Simulation summary

Calculations on a C atom (in C7H19HfN2O; bonded to 2 H, N and C; one of 2 alike) of the adsorbed product of the step O-Hf(NEtMe)3* + MeOH → O-Hf(NEtMe)2(OMe)* + HNEtMe (earlier: Hf(NEtMe)4 binds at O-H and loses NEtMe as HNEtMe) on SiO₂(101) (α-cristobalite, single SiOH: 4.9 nm⁻²) (surface coverage 0.61 nm⁻²) with PBEsol ΔSCF on r2SCAN+rVV10 geometries (remark: not checked against measurements; the product may have lower forms) yield a ΔBE(C 1s) vs. gas-phase TEMAHf (reference C bonded to 2 H, N and C) of -0.31 eV.
With HSE06 ΔSCF on r2SCAN+rVV10 geometries, we obtain for a C atom (in C12H33HfN4; bonded to 3 H and C; C-C 1.53 Å; one of 3 alike) of reacted Hf(NEtMe)4 (turned into C12H33HfN4 (with H from the slab, on O)) on Si(100)-2×1 surface saturated with H–Si–Si–OH dimers, all oriented the same way within a row (surface coverage 0.42 nm⁻²) (remark: not checked against measurements; other products may be lower) a C 1s core-level shift vs. C bound to 3 H and another C in gas-phase TEMAH of -0.46 eV.